DFT results

Formula  Case  Theory  Remark  C_Q(¹⁷O) [MHz]
amorphous InGaZnO4 of low density (5.24 g/cm³)  O atom (bonded to 1 In, 1 Ga and 1 Zn at 1.84 to 2.13 Å), defect-free, quenched sample 4  HSE06 on r²SCAN geometries  such values missed their lab check; a learned potential made the glass  4.27